We ran HSE06 on K2MgGeTe4 (I-42m, #121) (at the lattice parameters of K2MgSnTe4) (remark: without LO-TO splitting) and found that its top optical phonon is 259 cm⁻¹.